Calculated properties

| formula | space group | system | theory | remark | ZPE-uncorrected E_bind(P_i–vacancy) with attraction taken as positive [eV] | trapping energy of interstitial phosphorus at the vacancy (positive if trapping is favourable, including r2SCAN zero-point energy) [eV] |
|---|---|---|---|---|---|---|
| Ni₂Si | Pnma | bound P–vacancy pair, with the vacancy on the Si site,, P in 9-fold Ni coordination | r²SCAN+rVV10 on rescaled r²SCAN geometries | not checked against measurements; the lowest interstitial has a host atom off its site, which may take a high barrier to reach; in the undisturbed crystal it would dissolve less, bind to vacancies more strongly and perhaps move faster | 5.12 | 5.14 |